Calculated properties

Calculations on an O atom (bonded to 1 In, 1 Ga and 1 Zn; 2.56 Å from the defect) at an O vacancy holding one H (charge -1; as H on metal; the missing O was bonded to 2 In, 1 Ga and 1 Zn; nearest metals Zn at 1.7 Å, Ga at 1.7 Å, In at 2.0 Å, In at 2.3 Å and Zn at 3.2 Å) in amorphous InGaZnO<sub>4</sub> quenched at 3 K/ps with HSE06 on r2SCAN geometries (remark: such values missed their lab check; a learned potential made the glass; it may ionize in a larger cell; metals trap two of the electrons, and in HSE06 such forms are almost never as stable as charge +1) yield a ¹⁷O quadrupolar coupling constant C_Q of 5.05 MHz.